At the DFT (r2SCAN) level, Al₃Au₂Ca in C2/m shows a gold 5d occupation number per atom of 9.6, an Au 5d-band center vs. E_F (occupied states) of -5.79 eV, an aluminum 3p occupation number per atom of 2.4 and an Al 3p-band center vs. E_F (occupied states) of -3.52 eV.
At the r2SCAN+rVV10 level, C21H21NO in P1 shows an energy above the convex hull of 168 meV per atom, an atomisation energy per atom of 5.02 eV/atom and a ρ_calc of 1.30 g/cc.